crystal & symmetry & case & theory & remark & surface energy per unit area [J/m²] \\
\hline
Hg9Y2Ge4F24 & P-3, no. 147 & (0001) surface plane & r²SCAN+D4 & - & 0.16 \\
Al10ZnO16 & R3m, no. 160 & (10-11) surface plane & DFT-r2SCAN & may be polar & 1.75 \\